Relaxed structures from a DFT study of the reaction O-SiMe2Cl* + H2O → O-SiMe2(OH)* + HCl (co-reactant's ligand exchange; following O-H* + SiMe2Cl2 → O-SiMe2Cl* + HCl; the grafted Si is bonded to one O of the surface) on amorphous SiO2 with 4.1 OH per nm²

They can include metastable forms, forms that only their symmetry keeps from distorting, and reference structures, such as a clean host or a free molecule. Many lattices were held, and may come from another functional. Learned potentials proposed many of the starting structures, and made any amorphous part.

A slab (2 C, 1 Cl, 19 H, 61 O and 30 Si atoms), relaxed in r2SCAN+rVV10 with the first 34 atoms held:
113
Lattice="12.0481 0 0 -0.1842 12.0409 0 0 0 25" pbc="T T F"
H 6.495 8.504 6
H 1.397 2.37 6.221
H 5.891 4.253 6.189
H 11.44 11.547 6.235
O 0.269 11.591 6.618
O 0.771 2.226 6.933
O 8.161 3.645 7.092
H 10.633 4.226 7.212
Si 6.606 3.958 7.436
Si 6.571 8.685 7.449
Si 0.771 0.764 7.654
O 7.192 10.182 7.744
H 2.94 4.14 7.884
Si 9.444 3.98 8.027
O 5.941 2.668 8.148
O 7.549 7.546 8.092
O 5.076 8.57 8.086
O 2.237 0.405 8.21
O 6.488 5.182 8.481
O 9.145 0.083 8.704
O 11.695 0.874 8.784
O 9.067 5.368 8.81
O 3.884 10.753 8.875
O 9.703 2.679 8.951
Si 7.654 6.183 8.968
Si 7.948 10.878 9.001
Si 3.326 0.06 9.347
Si 10.2 1.178 9.301
Si 4.285 9.267 9.312
O 8.806 9.659 9.647
O 2.968 8.441 9.835
O 6.863 11.426 10.101
O 5.329 9.28 10.562
O 2.308 11.819 10.685
Si 3.016 4.297 9.328
O 3.014 5.893 9.453
O 4.471 1.165 9.66
Si 5.365 2.516 9.668
O 4.385 3.749 9.989
O 1.808 3.595 10.155
O 7.334 6.415 10.542
Si 2.853 7.019 10.57
O 6.529 2.623 10.805
O 10.352 1.094 10.903
Si 9.198 9.473 11.215
O 1.407 6.786 11.271
O 10.687 10 11.488
O 11.731 3.278 11.55
O 4.135 7.025 11.576
Si 1.3 3.314 11.67
O 9.008 7.962 11.72
Si 7.109 11.493 11.703
O 9.041 3.186 11.762
Si 10.449 2.368 11.907
Si 4.963 8.398 11.91
O 7.969 0.864 12.033
Si 7.61 2.437 12.004
Si 7.663 7.08 11.975
Si 2.015 0.285 12.142
O 8.182 10.364 12.105
O 1.955 1.92 12.22
O 0.333 11.798 12.372
O 6.41 7.998 12.485
O 1.683 4.576 12.649
Si 1.169 6.126 12.739
O 5.861 11.327 12.719
O 3.963 9.254 12.844
Si 11.43 10.58 12.799
O 7.953 6.062 13.19
O 11.695 6.159 13.321
O 2.765 11.623 13.272
O 10.712 1.848 13.409
O 0.235 9.328 13.358
O 7.135 2.766 13.514
O 1.953 7.177 13.713
O 10.361 11.227 13.863
Si 3.373 10.273 13.955
Si 1.167 8.459 14.368
Si 5.951 11.29 14.371
Si 10.292 0.698 14.46
H 8.031 10.47 14.468
O 8.736 0.93 14.802
Si 8.222 6.482 14.756
Si 11.23 6.58 14.846
O 9.726 7.13 14.822
O 6.212 0.743 14.939
Si 7.379 1.856 14.867
O 2.282 9.503 14.886
O 7.159 10.305 14.851
O 4.58 10.67 14.935
H 7.124 8.461 15.113
O 7.147 7.517 15.339
H 11.34 4.422 15.426
O 0.138 7.78 15.425
O 8.21 5.131 15.636
O 11.217 0.887 15.763
O 11.435 5.292 15.828
H 7.491 3.723 15.979
O 7.329 2.769 16.17
H 8.676 5.14 16.525
H 10.308 10.052 16.806
H 1.244 11.138 16.912
H 8.987 11.153 17.242
Si 11.354 0.258 17.274
H 1.7 0.765 17.445
H 10.41 4.968 17.54
C 10.018 10.87 17.475
C 0.894 11.92 17.595
O 9.506 4.893 17.885
H 9.416 3.968 18.148
H 10.036 10.487 18.498
Cl 10.774 1.77 18.576
H 1.045 11.568 18.618

A slab (2 C, 1 Cl, 19 H, 61 O and 30 Si atoms), relaxed in r2SCAN+rVV10 with the first 34 atoms held:
113
Lattice="12.0481 0 0 -0.1842 12.0409 0 0 0 25" pbc="T T F"
H 6.495 8.504 6
H 1.397 2.37 6.221
H 5.891 4.253 6.189
H 11.44 11.547 6.236
O 0.269 11.59 6.618
O 0.771 2.226 6.933
O 8.161 3.645 7.092
H 10.634 4.226 7.212
Si 6.606 3.958 7.436
Si 6.571 8.685 7.449
Si 0.771 0.764 7.654
O 7.192 10.182 7.744
H 2.94 4.14 7.884
Si 9.444 3.98 8.027
O 5.941 2.668 8.148
O 7.549 7.546 8.092
O 5.076 8.57 8.086
O 2.237 0.405 8.21
O 6.488 5.182 8.481
O 9.145 0.083 8.704
O 11.695 0.874 8.784
O 9.067 5.368 8.81
O 3.884 10.753 8.875
O 9.703 2.679 8.951
Si 7.654 6.183 8.968
Si 7.948 10.878 9
Si 3.326 0.06 9.346
Si 10.2 1.178 9.301
Si 4.285 9.267 9.312
O 8.806 9.659 9.647
O 2.968 8.441 9.835
O 6.863 11.426 10.101
O 5.329 9.28 10.562
O 2.308 11.819 10.685
Si 3.009 4.291 9.33
O 2.994 5.888 9.464
O 4.472 1.165 9.662
Si 5.364 2.518 9.669
O 4.381 3.75 9.99
O 1.804 3.577 10.152
O 7.324 6.419 10.536
Si 2.851 7.02 10.575
O 6.532 2.632 10.804
O 10.354 1.092 10.903
Si 9.199 9.476 11.216
O 1.411 6.801 11.292
O 10.684 10.005 11.5
O 11.733 3.27 11.565
O 4.142 7.022 11.571
Si 1.303 3.305 11.672
O 9.007 7.961 11.713
Si 7.108 11.491 11.706
O 9.048 3.179 11.785
Si 10.454 2.355 11.923
Si 4.967 8.396 11.909
O 7.965 0.864 12.024
Si 7.609 2.436 12.005
Si 7.663 7.082 11.965
Si 2.021 0.281 12.144
O 8.182 10.364 12.108
O 1.963 1.916 12.23
O 0.343 11.789 12.384
O 6.414 7.996 12.491
O 1.701 4.573 12.636
O 5.868 11.325 12.732
Si 1.18 6.118 12.752
Si 11.441 10.571 12.809
O 3.974 9.242 12.856
O 7.948 6.044 13.164
O 11.714 6.163 13.343
O 0.254 9.308 13.338
O 2.789 11.611 13.25
O 10.726 1.81 13.413
O 7.115 2.759 13.512
O 1.98 7.154 13.736
O 10.395 11.207 13.903
Si 3.379 10.271 13.957
Si 1.183 8.448 14.359
Si 5.953 11.281 14.386
Si 10.282 0.681 14.475
H 8.015 10.41 14.502
Si 8.254 6.447 14.724
O 9.702 7.208 14.741
O 8.718 0.915 14.769
Si 11.192 6.615 14.841
Si 7.373 1.851 14.863
O 2.286 9.497 14.884
O 7.133 10.265 14.868
O 4.577 10.668 14.945
O 6.207 0.736 14.958
H 7.016 8.297 15.139
O 7.107 7.36 15.375
O 0.15 7.779 15.419
O 8.406 5.092 15.614
O 11.098 0.897 15.837
H 1.747 3.281 15.802
O 11.127 5.34 15.838
O 1.492 4.208 15.933
H 11.968 4.837 15.947
H 9.33 4.93 15.889
H 7.607 3.696 16.048
H 2.312 4.707 15.99
Cl 2.022 0.98 16.059
O 7.329 2.763 16.17
H 0.073 10.217 16.666
Si 0.177 0.62 16.974
C -0.029 10.899 17.513
H 0.067 2.873 17.943
H 11.07 10.673 18.01
H 0.783 10.689 18.214
C 12.015 1.854 18.324
H 11.019 1.753 18.767
H 0.71 1.711 19.112

A slab (2 C, 1 Cl, 17 H, 60 O and 30 Si atoms), relaxed in r2SCAN+rVV10 with the first 34 atoms held:
110
Lattice="12.0481 0 0 -0.1842 12.0409 0 0 0 25" pbc="T T F"
H 6.495 8.504 6
H 1.397 2.37 6.221
H 5.891 4.253 6.189
H 11.44 11.547 6.236
O 0.269 11.59 6.618
O 0.771 2.226 6.933
O 8.161 3.645 7.092
H 10.634 4.226 7.212
Si 6.606 3.958 7.436
Si 6.571 8.685 7.449
Si 0.771 0.764 7.654
O 7.192 10.182 7.744
H 2.94 4.14 7.884
Si 9.444 3.98 8.027
O 5.941 2.668 8.148
O 7.549 7.546 8.092
O 5.076 8.57 8.086
O 2.237 0.405 8.21
O 6.488 5.182 8.481
O 9.145 0.083 8.704
O 11.695 0.874 8.784
O 9.067 5.368 8.81
O 3.884 10.753 8.875
O 9.703 2.679 8.951
Si 7.654 6.183 8.968
Si 7.948 10.878 9
Si 3.326 0.06 9.346
Si 10.2 1.178 9.301
Si 4.285 9.267 9.312
O 8.806 9.659 9.647
O 2.968 8.441 9.835
O 6.863 11.426 10.101
O 5.329 9.28 10.562
O 2.308 11.819 10.685
Si 3.012 4.294 9.328
O 3.013 5.891 9.448
O 4.473 1.163 9.661
Si 5.365 2.517 9.669
O 4.38 3.747 9.991
O 1.802 3.596 10.157
O 7.329 6.42 10.538
Si 2.858 7.016 10.564
O 6.533 2.636 10.801
O 10.354 1.093 10.904
Si 9.199 9.481 11.217
O 1.413 6.78 11.268
O 10.684 10.012 11.506
O 11.734 3.271 11.568
O 4.143 7.02 11.568
Si 1.303 3.304 11.674
O 9.01 7.967 11.716
Si 7.105 11.493 11.706
O 9.046 3.181 11.785
Si 10.453 2.356 11.923
Si 4.965 8.395 11.909
O 7.962 0.868 12.022
Si 7.607 2.44 12.004
Si 7.665 7.087 11.966
Si 2.024 0.279 12.147
O 8.182 10.368 12.108
O 1.963 1.913 12.219
O 0.349 11.783 12.395
O 6.413 7.997 12.489
O 1.698 4.567 12.652
Si 1.187 6.117 12.734
O 5.865 11.325 12.73
Si 11.434 10.575 12.821
O 3.97 9.239 12.854
O 7.956 6.057 13.172
O 2.796 11.612 13.249
O 11.72 6.142 13.335
O 10.721 1.819 13.417
O 0.224 9.301 13.363
O 7.109 2.765 13.51
O 1.975 7.166 13.707
O 10.389 11.219 13.909
Si 3.38 10.27 13.957
Si 1.182 8.445 14.36
Si 5.949 11.284 14.384
Si 10.272 0.692 14.483
H 8.022 10.446 14.517
Si 8.245 6.466 14.732
O 8.704 0.916 14.759
Si 11.207 6.598 14.828
O 9.717 7.183 14.77
Si 7.36 1.854 14.861
O 2.281 9.497 14.88
O 7.138 10.278 14.867
O 4.581 10.657 14.944
O 6.194 0.741 14.951
H 7.038 8.348 15.128
O 7.12 7.411 15.367
O 0.167 7.742 15.422
O 8.351 5.114 15.634
H 11.856 4.656 15.807
O 11.135 5.292 15.811
O 11.067 0.92 15.853
H 9.262 4.917 15.911
Cl 1.985 1.113 16.017
H 7.551 3.705 16.05
O 7.327 2.759 16.172
H 0.137 10.268 16.614
Si 0.195 0.665 16.953
C 0.026 10.935 17.471
H 0.009 2.891 17.995
H 11.135 10.683 17.974
H 0.849 10.731 18.16
C 11.994 1.856 18.342
H 11.007 1.71 18.79
H 0.7 1.718 19.12

A slab (2 C, 18 H, 61 O and 30 Si atoms), relaxed in r2SCAN+rVV10 with the first 34 atoms held:
111
Lattice="12.0481 0 0 -0.1842 12.0409 0 0 0 25" pbc="T T F"
H 6.495 8.504 6
H 1.397 2.37 6.221
H 5.891 4.253 6.189
H 11.44 11.547 6.235
O 0.269 11.591 6.618
O 0.771 2.226 6.933
O 8.161 3.645 7.092
H 10.633 4.226 7.212
Si 6.606 3.958 7.436
Si 6.571 8.685 7.449
Si 0.771 0.764 7.654
O 7.192 10.182 7.744
H 2.94 4.14 7.884
Si 9.444 3.98 8.027
O 5.941 2.668 8.148
O 7.549 7.546 8.092
O 5.076 8.57 8.086
O 2.237 0.405 8.21
O 6.488 5.182 8.481
O 9.145 0.083 8.704
O 11.695 0.874 8.784
O 9.067 5.368 8.81
O 3.884 10.753 8.875
O 9.703 2.679 8.951
Si 7.654 6.183 8.968
Si 7.948 10.878 9.001
Si 3.326 0.06 9.347
Si 10.2 1.178 9.301
Si 4.285 9.267 9.312
O 8.806 9.659 9.647
O 2.968 8.441 9.835
O 6.863 11.426 10.101
O 5.329 9.28 10.562
O 2.308 11.819 10.685
Si 3.031 4.302 9.328
O 3.032 5.898 9.451
O 4.469 1.166 9.661
Si 5.372 2.512 9.672
O 4.396 3.751 9.991
O 1.824 3.605 10.164
O 7.32 6.416 10.536
Si 2.86 7.018 10.573
O 6.528 2.61 10.818
O 10.352 1.089 10.899
Si 9.197 9.47 11.215
O 1.419 6.755 11.277
O 11.727 3.28 11.522
O 10.682 9.999 11.499
O 4.138 7.031 11.583
Si 1.292 3.313 11.663
O 9.008 7.955 11.706
Si 7.111 11.491 11.706
O 9.042 3.186 11.753
Si 10.449 2.368 11.897
Si 4.967 8.404 11.914
O 7.979 0.858 12.044
Si 7.617 2.431 12.014
Si 7.661 7.08 11.966
Si 2.008 0.279 12.14
O 8.175 10.354 12.105
O 1.94 1.92 12.239
O 0.33 11.792 12.374
O 6.415 8.002 12.487
O 1.667 4.553 12.683
O 5.864 11.337 12.727
Si 1.17 6.122 12.756
Si 11.425 10.576 12.812
O 3.976 9.263 12.853
O 7.944 6.052 13.171
O 11.705 6.157 13.345
O 2.765 11.628 13.27
O 10.728 1.838 13.384
O 0.244 9.323 13.352
O 7.162 2.762 13.53
O 1.965 7.176 13.716
O 10.366 11.229 13.876
Si 3.377 10.28 13.961
Si 1.171 8.458 14.371
Si 5.965 11.291 14.38
Si 10.342 0.708 14.473
H 8.024 10.408 14.494
H 1.167 3.176 14.748
Si 8.24 6.481 14.73
O 9.695 7.233 14.739
Si 11.179 6.617 14.843
O 8.801 0.971 14.856
Si 7.424 1.868 14.892
O 2.287 9.503 14.885
O 7.138 10.263 14.851
O 4.576 10.703 14.939
O 6.269 0.738 14.958
H 7.03 8.355 15.139
O 7.095 7.41 15.353
O 0.142 7.773 15.42
O 0.608 3.222 15.531
H 2.412 0.763 15.569
O 8.375 5.136 15.636
O 11.329 0.874 15.725
H 11.721 4.578 15.712
O 11.092 5.333 15.824
H 9.304 4.983 15.906
H 7.576 3.729 16.069
O 7.329 2.788 16.19
Si 0.388 1.847 16.455
C 1.989 0.936 16.564
H 1.68 12 17.04
H 2.728 1.5 17.138
H 10.775 2.958 17.876
C 11.732 2.455 18.043
H 0.357 3.16 18.536
H 11.549 1.623 18.729

A slab (2 C, 18 H, 61 O and 30 Si atoms), relaxed in r2SCAN+rVV10 with the first 34 atoms held:
111
Lattice="12.0481 0 0 -0.1842 12.0409 0 0 0 25" pbc="T T F"
H 6.495 8.504 6
H 1.397 2.37 6.221
H 5.891 4.253 6.189
H 11.44 11.547 6.236
O 0.269 11.591 6.618
O 0.771 2.226 6.933
O 8.161 3.645 7.092
H 10.633 4.226 7.212
Si 6.606 3.958 7.436
Si 6.571 8.685 7.449
Si 0.771 0.764 7.654
O 7.192 10.182 7.744
H 2.94 4.14 7.884
Si 9.444 3.98 8.027
O 5.941 2.668 8.148
O 7.549 7.546 8.092
O 5.076 8.57 8.086
O 2.237 0.405 8.21
O 6.488 5.182 8.481
O 9.145 0.083 8.704
O 11.695 0.874 8.784
O 9.067 5.368 8.81
O 3.884 10.753 8.875
O 9.703 2.679 8.951
Si 7.654 6.183 8.968
Si 7.948 10.878 9.001
Si 3.326 0.06 9.347
Si 10.2 1.178 9.301
Si 4.285 9.267 9.312
O 8.806 9.659 9.647
O 2.968 8.441 9.835
O 6.863 11.426 10.101
O 5.329 9.28 10.562
O 2.308 11.819 10.685
Si 3.009 4.301 9.334
O 2.989 5.895 9.482
O 4.472 1.167 9.664
Si 5.363 2.521 9.669
O 4.384 3.755 9.987
O 1.807 3.59 10.161
O 7.325 6.408 10.541
Si 2.837 7.028 10.595
O 6.532 2.641 10.808
O 10.363 1.09 10.899
Si 9.207 9.468 11.21
O 1.407 6.797 11.329
O 10.71 9.965 11.452
O 11.741 3.275 11.576
O 4.128 7.041 11.593
Si 1.309 3.319 11.682
O 9.003 7.957 11.712
Si 7.125 11.496 11.703
O 9.067 3.186 11.767
Si 10.468 2.35 11.919
Si 4.962 8.41 11.916
O 7.988 0.872 12.002
Si 7.632 2.442 11.986
Si 7.655 7.085 11.966
Si 2.017 0.293 12.138
O 8.199 10.369 12.101
O 1.964 1.924 12.228
O 0.337 11.796 12.345
O 6.412 8.008 12.483
O 1.705 4.573 12.663
O 5.891 11.366 12.745
Si 1.185 6.121 12.801
Si 11.48 10.535 12.751
O 3.99 9.285 12.859
O 7.93 6.07 13.195
O 0.344 9.304 13.254
O 2.771 11.646 13.271
O 10.727 1.782 13.403
O 11.73 6.134 13.426
O 7.181 2.751 13.516
O 1.993 7.163 13.767
O 10.409 11.135 13.832
Si 3.383 10.304 13.961
Si 10.345 0.594 14.432
Si 1.205 8.476 14.361
Si 5.961 11.325 14.397
H 8.038 10.52 14.609
O 8.77 0.806 14.744
Si 8.239 6.577 14.721
O 9.721 7.242 14.736
Si 7.484 1.814 14.829
Si 11.218 6.653 14.914
O 2.304 9.527 14.892
O 7.138 10.31 14.889
O 4.578 10.731 14.946
O 6.256 0.779 14.986
H 1.012 3.088 15.105
H 7.094 8.514 15.116
O 7.14 7.566 15.33
O 0.132 7.883 15.41
O 8.272 5.24 15.674
O 11.225 0.714 15.767
H 7.662 3.725 15.927
C 1.124 2.769 16.146
O 7.661 2.758 16.123
H 10.927 4.634 16.068
O 11.31 5.539 16.055
H 1.958 2.062 16.19
H 8.817 5.367 16.461
H 9.482 2.849 16.589
O 10.421 3.116 16.575
H 1.393 3.65 16.735
Si 11.619 1.98 16.752
C 11.703 1.344 18.48
H 0.408 0.556 18.568
H 10.743 0.925 18.794
H 11.968 2.143 19.178

A slab (2 C, 18 H, 61 O and 30 Si atoms), relaxed in r2SCAN+rVV10 with the first 34 atoms held:
111
Lattice="12.0481 0 0 -0.1842 12.0409 0 0 0 25" pbc="T T F"
H 6.495 8.504 6
H 1.397 2.37 6.221
H 5.891 4.253 6.189
H 11.44 11.547 6.235
O 0.269 11.591 6.618
O 0.771 2.226 6.933
O 8.161 3.645 7.092
H 10.633 4.226 7.212
Si 6.606 3.958 7.436
Si 6.571 8.685 7.449
Si 0.771 0.764 7.654
O 7.192 10.182 7.744
H 2.94 4.14 7.884
Si 9.444 3.98 8.027
O 5.941 2.668 8.148
O 7.549 7.546 8.092
O 5.076 8.57 8.086
O 2.237 0.405 8.21
O 6.488 5.182 8.481
O 9.145 0.083 8.704
O 11.695 0.874 8.784
O 9.067 5.368 8.81
O 3.884 10.753 8.875
O 9.703 2.679 8.951
Si 7.654 6.183 8.968
Si 7.948 10.878 9.001
Si 3.326 0.06 9.347
Si 10.2 1.178 9.301
Si 4.285 9.267 9.312
O 8.806 9.659 9.647
O 2.968 8.441 9.835
O 6.863 11.426 10.101
O 5.329 9.28 10.562
O 2.308 11.819 10.685
Si 3.019 4.299 9.329
O 3.001 5.894 9.467
O 4.47 1.167 9.662
Si 5.368 2.517 9.671
O 4.389 3.753 9.989
O 1.812 3.589 10.148
O 7.318 6.416 10.536
Si 2.845 7.023 10.582
O 6.533 2.621 10.811
O 10.36 1.096 10.902
Si 9.198 9.472 11.215
O 1.406 6.784 11.303
O 11.736 3.287 11.547
O 10.686 9.992 11.5
O 4.131 7.032 11.584
Si 1.305 3.313 11.662
O 9.005 7.956 11.705
Si 7.112 11.495 11.705
O 9.052 3.184 11.765
Si 10.461 2.367 11.91
Si 4.963 8.403 11.912
O 7.98 0.863 12.035
Si 7.621 2.436 12.006
Si 7.657 7.084 11.963
Si 2.011 0.28 12.139
O 8.178 10.359 12.104
O 1.949 1.913 12.211
O 0.338 11.779 12.384
O 6.411 8.004 12.485
O 1.711 4.564 12.649
O 5.867 11.346 12.728
Si 1.19 6.113 12.773
Si 11.427 10.567 12.815
O 3.976 9.263 12.855
O 7.939 6.06 13.172
O 2.771 11.63 13.269
O 10.742 1.835 13.402
O 11.74 6.098 13.411
O 0.231 9.308 13.37
O 7.155 2.768 13.519
O 1.978 7.177 13.732
O 10.362 11.223 13.872
Si 3.38 10.283 13.959
Si 1.178 8.455 14.381
Si 5.961 11.307 14.381
Si 10.332 0.697 14.476
H 8.034 10.459 14.522
Si 8.244 6.51 14.722
O 9.717 7.225 14.719
O 8.784 0.962 14.834
H 1.519 2.757 14.778
Si 7.418 1.875 14.879
Si 11.195 6.606 14.882
O 2.287 9.512 14.888
O 7.144 10.292 14.858
O 4.578 10.705 14.94
O 6.253 0.756 14.96
H 7.058 8.411 15.108
H 2.311 1.234 15.191
O 7.122 7.47 15.34
O 0.164 7.762 15.445
C 1.807 2.109 15.611
O 8.34 5.175 15.648
O 11.269 0.827 15.77
H 9.262 5.036 15.946
O 11.013 5.391 15.93
H 7.573 3.751 16.034
H 2.542 2.651 16.213
O 7.356 2.803 16.174
H 11.574 4.641 16.208
Si 0.351 1.643 16.636
O 11.755 3.111 17.094
H 11.03 3.092 17.725
H 0.983 11.687 17.796
C 0.747 0.606 18.11
H 11.902 0.391 18.705
H 1.479 1.096 18.757

A slab (2 C, 18 H, 61 O and 30 Si atoms), relaxed in r2SCAN+rVV10 with the first 34 atoms held:
111
Lattice="12.0481 0 0 -0.1842 12.0409 0 0 0 25" pbc="T T F"
H 6.495 8.504 6
H 1.397 2.37 6.221
H 5.891 4.253 6.189
H 11.44 11.547 6.236
O 0.269 11.59 6.618
O 0.771 2.226 6.933
O 8.161 3.645 7.092
H 10.634 4.226 7.212
Si 6.606 3.958 7.436
Si 6.571 8.685 7.449
Si 0.771 0.764 7.654
O 7.192 10.182 7.744
H 2.94 4.14 7.884
Si 9.444 3.98 8.027
O 5.941 2.668 8.148
O 7.549 7.546 8.092
O 5.076 8.57 8.086
O 2.237 0.405 8.21
O 6.488 5.182 8.481
O 9.145 0.083 8.704
O 11.695 0.874 8.784
O 9.067 5.368 8.81
O 3.884 10.753 8.875
O 9.703 2.679 8.951
Si 7.654 6.183 8.968
Si 7.948 10.878 9
Si 3.326 0.06 9.346
Si 10.2 1.178 9.301
Si 4.285 9.267 9.312
O 8.806 9.659 9.647
O 2.968 8.441 9.835
O 6.863 11.426 10.101
O 5.329 9.28 10.562
O 2.308 11.819 10.685
Si 3.028 4.3 9.328
O 3.028 5.897 9.451
O 4.469 1.166 9.663
Si 5.37 2.514 9.672
O 4.393 3.75 9.992
O 1.822 3.601 10.163
O 7.321 6.416 10.537
Si 2.859 7.017 10.572
O 6.528 2.615 10.816
O 10.354 1.091 10.9
Si 9.197 9.471 11.215
O 1.418 6.758 11.276
O 11.729 3.282 11.53
O 10.684 9.996 11.496
O 4.138 7.029 11.582
Si 1.294 3.313 11.665
O 9.007 7.955 11.707
Si 7.112 11.491 11.707
O 9.043 3.187 11.756
Si 10.449 2.369 11.9
Si 4.967 8.403 11.913
O 7.978 0.86 12.037
Si 7.617 2.432 12.011
Si 7.661 7.081 11.966
Si 2.008 0.278 12.14
O 8.178 10.356 12.104
O 1.94 1.918 12.24
O 0.332 11.787 12.375
O 6.413 8 12.489
O 1.677 4.554 12.679
O 5.868 11.337 12.73
Si 1.175 6.12 12.753
Si 11.426 10.571 12.81
O 3.975 9.262 12.852
O 7.946 6.052 13.172
O 11.711 6.149 13.345
O 2.765 11.628 13.271
O 10.726 1.837 13.387
O 0.242 9.317 13.353
O 7.159 2.762 13.527
O 1.969 7.173 13.715
O 10.368 11.223 13.876
Si 3.377 10.279 13.96
Si 1.173 8.454 14.37
Si 5.963 11.294 14.384
Si 10.335 0.702 14.47
H 8.034 10.446 14.561
Si 8.245 6.479 14.73
O 9.704 7.222 14.742
O 8.786 0.951 14.836
H 1.215 3.143 14.831
Si 11.187 6.606 14.844
Si 7.421 1.864 14.886
O 2.287 9.501 14.884
O 7.134 10.269 14.865
O 4.575 10.7 14.939
O 6.257 0.743 14.96
H 7.034 8.353 15.134
O 7.104 7.41 15.357
O 0.149 7.764 15.421
H 2.382 0.707 15.621
O 0.625 3.192 15.592
O 8.378 5.134 15.637
O 11.298 0.87 15.738
H 11.734 4.569 15.732
O 11.1 5.321 15.825
H 9.306 4.977 15.905
H 7.592 3.726 16.062
O 7.349 2.783 16.186
Si 0.365 1.81 16.495
C 1.942 0.859 16.612
H 1.594 11.911 17.051
H 2.683 1.382 17.221
H 10.791 2.993 17.904
C 11.695 2.404 18.083
H 0.353 3.028 18.636
H 11.416 1.559 18.718

A slab (2 C, 18 H, 61 O and 30 Si atoms), relaxed in r2SCAN+rVV10 with the first 34 atoms held:
111
Lattice="12.0481 0 0 -0.1842 12.0409 0 0 0 25" pbc="T T F"
H 6.495 8.504 6
H 1.397 2.37 6.221
H 5.891 4.253 6.189
H 11.44 11.547 6.236
O 0.269 11.591 6.618
O 0.771 2.226 6.933
O 8.161 3.645 7.092
H 10.633 4.226 7.212
Si 6.606 3.958 7.436
Si 6.571 8.685 7.449
Si 0.771 0.764 7.654
O 7.192 10.182 7.744
H 2.94 4.14 7.884
Si 9.444 3.98 8.027
O 5.941 2.668 8.148
O 7.549 7.546 8.092
O 5.076 8.57 8.086
O 2.237 0.405 8.21
O 6.488 5.182 8.481
O 9.145 0.083 8.704
O 11.695 0.874 8.784
O 9.067 5.368 8.81
O 3.884 10.753 8.875
O 9.703 2.679 8.951
Si 7.654 6.183 8.968
Si 7.948 10.878 9.001
Si 3.326 0.06 9.347
Si 10.2 1.178 9.301
Si 4.285 9.267 9.312
O 8.806 9.659 9.647
O 2.968 8.441 9.835
O 6.863 11.426 10.101
O 5.329 9.28 10.562
O 2.308 11.819 10.685
Si 3.01 4.3 9.332
O 2.998 5.894 9.478
O 4.473 1.166 9.664
Si 5.364 2.521 9.669
O 4.384 3.753 9.987
O 1.807 3.587 10.156
O 7.336 6.415 10.543
Si 2.84 7.026 10.59
O 6.531 2.646 10.81
O 10.361 1.087 10.899
Si 9.202 9.474 11.212
O 1.406 6.794 11.312
O 10.705 9.973 11.441
O 11.745 3.264 11.575
O 4.126 7.042 11.594
Si 1.313 3.315 11.678
O 9.007 7.965 11.732
Si 7.12 11.499 11.706
O 9.072 3.189 11.757
Si 10.469 2.347 11.918
Si 4.96 8.411 11.916
O 7.988 0.875 11.995
Si 7.638 2.445 11.981
Si 7.659 7.09 11.972
Si 2.011 0.293 12.135
O 8.191 10.37 12.101
O 1.973 1.924 12.228
O 0.324 11.812 12.324
O 6.41 8.009 12.482
O 1.707 4.571 12.653
Si 11.484 10.539 12.734
O 5.882 11.386 12.749
Si 1.17 6.113 12.778
O 3.994 9.282 12.869
O 7.924 6.075 13.201
O 0.357 9.313 13.226
O 2.744 11.63 13.273
O 10.713 1.785 13.408
O 11.705 6.135 13.369
O 7.206 2.755 13.517
O 1.969 7.147 13.762
O 10.425 11.128 13.829
Si 3.361 10.292 13.966
Si 1.173 8.459 14.346
Si 10.351 0.584 14.428
Si 5.931 11.362 14.402
O 8.763 0.755 14.725
Si 7.515 1.812 14.825
Si 8.139 6.529 14.76
H 8.015 10.724 14.799
Si 11.279 6.51 14.931
O 9.706 6.841 14.947
O 2.286 9.5 14.891
O 7.123 10.374 14.916
O 4.551 10.755 14.944
O 6.249 0.817 14.991
H 7.212 8.658 15.047
O 7.203 7.712 15.289
H 1.212 2.937 15.375
O 0.065 7.863 15.359
O 7.666 5.292 15.741
O 11.212 0.699 15.771
H 7.698 3.725 15.938
O 11.702 5.365 15.957
O 7.788 2.75 16.104
H 11.149 4.58 16.168
C 1.212 2.572 16.407
H 7.059 5.626 16.411
H 1.983 1.8 16.494
H 9.555 2.91 16.646
O 10.51 3.109 16.669
Si 11.609 1.883 16.852
H 1.489 3.412 17.048
C 11.515 1.139 18.539
H 0.147 0.287 18.625
H 10.505 0.782 18.755
H 11.787 1.869 19.306
